According to r2SCAN, Sc₃NiCu₂ (space group Cmmm) (under biaxial strain of +3% in the (001) plane, other dimensions fixed) has an avg. NN distance rNN of 2.800 Å, a minimum distance from Cu to its nearest neighbors of 2.827 Å and a first-shell Cu bond distance (max.) of 2.888 Å. At the optB88-vdW level, Ta2WMoC4 (space group Amm2) shows a near-Fermi-level density of states (DOS, window half-width ≈ 0.2 eV) of 0.641 states/eV per atom. According to PBEsol+DMFT, Mg₂AuNi (space group P4/mmm) has a largest long-lived d-shell local moment in the paramagnetic state of 0.099 Bohr magnetons, a largest instantaneous d-electron local moment of 0.874 Bohr magnetons and a QP mass enhancement of 1.234. According to HSE06, MgH2 (space group Pnma) (remark: doubtful: it includes the strain energy of another functional's geometry) has an energy relative to the rutile phase of 85.51 meV/atom.